{"compound": "α-cristobalite SiO2 (101) with silanol number α_OH = 4.9 nm⁻² (single silanols)", "system": "C atom (in C6H15O3Si; bonded to 2 H, O and C; one of 3 alike) of the adsorbed product of the step O-H* + Si(OEt)4 → O-Si(OEt)3* + EtOH, surface concentration Γ = 0.61 nm⁻²", "method": "PBEsol ΔSCF on r2SCAN+rVV10 geometries", "remark": "its lab check passed, but had no case like this; the product may have lower forms", "core-level C 1s binding energy (from the vacuum level of the adsorbate-free surface, calibrated to one measured line) [eV]": 292.14}
{"compound": "bare Ru(0001)", "system": "C atom (in C6H5S; bonded to H and 2 C) of reacted PhSH (split into C6H5S (on Ru) and H (on Ru)), coverage 0.99 per nm²", "method": "r2SCAN ΔSCF on r2SCAN+rVV10 geometries", "remark": "its lab check passed, but had no case like this; other products may be lower", "core-level C 1s binding energy (from the Fermi level, calibrated to one measured line) [eV]": 284.50}